Simulation summary

| compound | space group | system | method | remark | result | measured |
|---|---|---|---|---|---|---|
| Cu$_3$Sn | P6$_3$/mmc | (11-20)-plane biaxial strain: +2.4% | r²SCAN | doubtful | 589 nm refractive index 3.052; imaginary refractive index (589 nm) 3.922 | - |
| SbNiF$_6$ | R-3 | - | r²SCAN | - | 589 nm refractive index 2.223; imaginary refractive index (589 nm) 1.079; 193 nm refractive index 1.587; imaginary refractive index (193 nm) 0.512 | - |
| Hf$_4$CdC$_2$As | P-6m2 | - | r²SCAN | doubtful | 589 nm refractive index 2.910 | - |
| wolframite-type FeWO$_4$ | - | (001)-plane biaxial strain: +2.25% | GGA-PBEsol | - | 589 nm refractive index 3.036; 193 nm refractive index 1.695 | unstrained FeWO4 (ferberite, P2/c): refractive index 2.4 (at 671 nm) |
| NbCo$_2$Si | Fm-3m | - | GGA-PBEsol | doubtful: two programs disagree under PBEsol | 589 nm refractive index 5.040 | - |
| AgSbS2 | Pma2 | - | TM | doubtful | 589 nm refractive index 2.929 | - |
| V$_2$MoPb | Ama2 | - | r²SCAN | doubtful: two programs disagree under PBEsol | 589 nm refractive index 3.823; imaginary refractive index (589 nm) 4.046; imaginary refractive index (193 nm) 2.273 | - |
| ordered CdSnS$_{0.5}$Te$_{1.5}$ | P4mm | - | r²SCAN | doubtful: two programs disagree under PBEsol | 589 nm refractive index 4.237 | - |
| Sr2FeZnO6 | Fm-3m | - | r²SCAN | doubtful: two programs disagree under PBEsol | 589 nm refractive index 3.258 | - |
| NbPt | Pm-3m | - | r²SCAN | doubtful: two programs disagree under PBEsol | 589 nm refractive index 1.161; imaginary refractive index (193 nm) 2.559 | - |
| Pt$_3$C | P6$_3$22 | - | r²SCAN | doubtful: two programs disagree under PBEsol | 589 nm refractive index 2.985; imaginary refractive index (589 nm) 2.716; 193 nm refractive index 1.972 | - |
| W$_2$Ru | I4/mmm | - | r²SCAN | - | 589 nm refractive index 2.990; 193 nm refractive index 1.526 | - |
| V$_3$Nb$_5$ | P4/mmm | - | GGA-PBEsol | doubtful: two programs disagree under PBEsol | 589 nm refractive index 3.103; imaginary refractive index (589 nm) 3.528; imaginary refractive index (193 nm) 2.581 | - |
| Au$_5$AgP | P4/mmm | - | GGA-PBEsol | - | 589 nm refractive index 1.873; imaginary refractive index (193 nm) 1.671 | - |
| V$_2$WC$_2$ | Cmc2$_1$ | - | GGA-PBEsol | - | 589 nm refractive index 3.070; 193 nm refractive index 2.314 | - |
| ordered Nb$_{0.375}$Ta$_{0.625}$ | P4/mmm | - | r²SCAN | doubtful: two programs disagree under PBEsol | 589 nm refractive index 2.244; imaginary refractive index (589 nm) 2.274 | - |
| Na$_2$SnSeTe | P2$_1$/m | - | r²SCAN | - | 589 nm refractive index 2.276; imaginary refractive index (589 nm) 0.955; 193 nm refractive index 1.537; imaginary refractive index (193 nm) 1.651 | - |
| Pt$_2$Se$_3$ | Cmcm | - | r²SCAN+rVV10 | doubtful | 589 nm refractive index 3.158 | - |
| CuGeNS | R3m | - | r²SCAN | doubtful: two programs disagree under PBEsol | 589 nm refractive index 3.376; imaginary refractive index (193 nm) 1.564 | - |
| MgCuSTe | P4/mmm | at p = 3 GPa | r²SCAN | - | 589 nm refractive index 1.110; imaginary refractive index (589 nm) 0.901; 193 nm refractive index 2.100; imaginary refractive index (193 nm) 1.752 | - |
| Mo$_3$CrAl$_2$C$_2$ | P3m1 | [1-100]–[11-20] shear strain: +6.75% | r²SCAN | - | 589 nm refractive index 2.993; 193 nm refractive index 2.095; imaginary refractive index (193 nm) 2.836 | - |
| Hf2TiSe3Te3 | P3m1 | - | rev-vdW-DF2 | - | 589 nm refractive index 3.162; 193 nm refractive index 1.882; imaginary refractive index (193 nm) 1.777 | - |
| MnGaNO | Pca2$_1$ | - | HSE | not the ground state; doubtful | 589 nm refractive index 2.219 | - |
| Mo$_2$IrCo$_5$ | Amm2 | [010]–[100] shear strain: +2.25% | GGA-PBEsol | doubtful: two programs disagree under PBEsol | 589 nm refractive index 4.646; imaginary refractive index (589 nm) 4.766; imaginary refractive index (193 nm) 2.090 | - |
| V$_2$MoSi | Ama2 | - | GGA-PBEsol | doubtful: two programs disagree under PBEsol | 589 nm refractive index 4.348; imaginary refractive index (589 nm) 4.015 | - |
| TiAu$_3$ | Pmmn | - | r²SCAN | doubtful: two programs disagree under PBEsol | 589 nm refractive index 3.147; imaginary refractive index (589 nm) 2.478; 193 nm refractive index 1.121; imaginary refractive index (193 nm) 2.040 | - |
| Ta2MoWCo8 | P-4m2 | - | GGA-PBEsol | - | 589 nm refractive index 2.567; 193 nm refractive index 1.240 | - |
| W$_8$SiC$_3$ | R-3m | - | GGA-PBEsol | doubtful: two programs disagree under PBEsol | 589 nm refractive index 2.926; imaginary refractive index (589 nm) 2.913; imaginary refractive index (193 nm) 2.453 | - |
| NbIr | P4/mmm | -2% uniaxial strain along [001] | r²SCAN | doubtful: two programs disagree under PBEsol | 589 nm refractive index 4.836; imaginary refractive index (589 nm) 2.955 | - |